Calculated properties

At the LAK on r2SCAN geometries level, a Zn atom (bonded to 4 O; 3.73 Å from the defect) at an O vacancy (charge 0; the missing O was bonded to 1 In and 2 Zn; nearest metals Zn at 1.2 Å, In at 1.8 Å, Zn at 2.5 Å, Zn at 3.3 Å and Zn at 3.3 Å) in amorphous phase of In-Ga-Zn-O with 2:1:3 cation stoichiometry (remark: such values missed their lab check; a learned potential made the glass) shows a C_Q(⁶⁷Zn) of -22.4 MHz.